- InGaZnO₄ in the amorphous state, O atom (bonded to 1 In, 1 Ga and 1 Zn; 3.05 Å from the defect) at interstitial H (charge -1; as H on metal; nearest metals Zn at 1.6 Å, Zn at 1.7 Å, Ga at 2.5 Å, Ga at 2.8 Å and In at 3.5 Å): LAK on r2SCAN geometries (remark: such values missed their lab check; a learned potential made the glass; usually not the lowest form at this charge; includes a lasting rearrangement of the glass) nuclear quadrupole coupling constant C_Q of ¹⁷O 3.54 MHz